| formula | case | theory | remark | quadrupole coupling C_Q of ¹¹⁵In [MHz] |
|---|---|---|---|---|
| amorphous form of InGaZnO4 | In atom (bonded to 6 O; 3.74 Å from the defect) at an O vacancy (charge +2; the missing O was bonded to 1 In, 1 Ga and 2 Zn; nearest metals Zn at 2.2 Å, Zn at 2.4 Å, In at 2.4 Å, Ga at 3.0 Å and In at 3.6 Å) | HSE06 on r²SCAN geometries | such values missed their lab check, which had only other elements; a learned potential made the glass; includes a lasting rearrangement of the glass; the sign means little, as η is near 1 | 165 |